DFT results

We ran r²SCAN ΔSCF on r²SCAN+rVV10 geometries on an O atom (in a molecule with no bond to the surface; bonded to H and C; accepting an H bond from O, donating an H bond to O) of intact adsorbed 2,2,6,6-tetramethyl-3,5-heptanedione (enol) on α-cristobalite SiO2(101) with 4.9 single silanols per nm² (coverage 0.61 per nm²) (remark: its lab check passed, but had no case like this) and found that its BE(O 1s) relative to E_vac of the surface prior to adsorption (single-line experimental calibration) is 539.05 eV, its O 1s core-level shift with respect to the substrate line is 1.08 eV, its initial-state part of BE(O 1s) − BE(substrate O 1s) is 1.30 eV and its O 1s final-state shift vs. the substrate line is -0.22 eV.